{"compound": "non-crystalline In-Ga oxide of metal composition In:Ga = 1:1", "system": "O atom (bonded to 2 In and 2 Ga at 1.86 to 2.31 Å), undefected host, quenched structure no. 2", "method": "HSE06 on r2SCAN geometries", "remark": "such values missed their lab check; a learned potential made the glass", "nuclear quadrupole coupling constant C_Q of ¹⁷O [MHz]": 2.79}
{"compound": "amorphous oxide with a metal composition of In:Ga:Zn = 2:1:1", "system": "O atom (bonded to 1 In and 2 Ga; 3.23 Å from the defect) at interstitial H (charge -1; as H on metal; nearest metals Ga at 1.7 Å, Ga at 1.7 Å, Ga at 2.8 Å, Ga at 3.1 Å and Zn at 3.3 Å)", "method": "r²SCAN", "remark": "such values missed their lab check; a learned potential made the glass; usually not the lowest form at this charge", "nuclear quadrupole coupling constant C_Q of ¹⁷O [MHz]": 5.29, "asymmetry parameter of the nuclear quadrupole interaction": 0.76}